## SiO2(101) surface (α-cristobalite) bearing 4.9 OH/nm² as single silanols, reaction O-GaEt2* + O3 → O-GaEt(CH2CH2-OOOH)* (oxidant's insertion; following O-H* + GaEt3 → O-GaEt2* + C2H6; the grafted Ga is bonded to one O and one OH of the surface), surface cell area 1.63 nm²
transition-state theory on HSE06-D3(BJ)//r2SCAN+rVV10 results
remark: not checked against measurements; a higher saddle may lie on the way; a lower path may exist; an electron probably moves on adsorption; one determinant describes ozone poorly; the surface has already gained unpaired spins
log10 k_ads→TS (k in s⁻¹) at 100 °C: 0.2
log10 k_ads→TS (k in s⁻¹) at 200 °C: 2.6
log10 k_ads→TS (k in s⁻¹) at 300 °C: 4.2
log10 k_ads→TS (k in s⁻¹) at 400 °C: 5.3

## otherwise bare Ge(001)-(2×1), reaction Al(CH3)2* → AlCH3* + CH3* (decomposition of an adsorbed fragment; the group's CH3 moves to a surface Ge atom that is three or more bonds from its site, and its Al atom bonds to a surface Ge atom that is bonded to its site) at neighbouring atoms of two dimers in one row (Ge-Al(CH3)2 and Ge-CH3), surface cell area 2.56 nm²
transition-state theory on RPBE//r2SCAN+rVV10 results
remark: r2SCAN+rVV10 missed its lab check on barriers; a higher saddle may lie on the way; may be too high, as neighbouring dimers tilt alike at a saddle; the surface rearranged as it relaxed
log10[k(300 °C)/s⁻¹], starting from an intermediate: 7.3
log10[k(400 °C)/s⁻¹], starting from an intermediate: 8.2
log10[k(500 °C)/s⁻¹], starting from an intermediate: 8.8